rev-vdW-DF2 run on alpha-cristobalite SiO2 (101) surface carrying 4.9 × 10¹⁴ single silanols/cm², band of the bend of OH bonded to In and Si (one mode per cell) at the reacting site before the step In-O-H* + HfCl4 → In-O-HfCl3* + HCl (earlier: InMe3 binds at O-H and loses Me as CH4, then H2O replaces the grafted group's Me with OH, releasing CH4 (twice)), simulation cell of 1.6 nm² (remark: not checked against measurements) finished: infrared band strength per cell for out-of-plane polarisation = 100 km/mol
DFT (PBEsol) run on bare Mo(110), band of the bend of SiH bonded to three Mo (the lower in wavenumber of 2 such; one mode per cell) at the reacting site before the step Cl* + SiH3* → SiH3Cl (earlier: SiH3Cl dissociates at its bond to Cl), 1.1 nm² cell (remark: not checked against measurements) finished: infrared band strength per cell for out-of-plane polarisation = 3.0 km/mol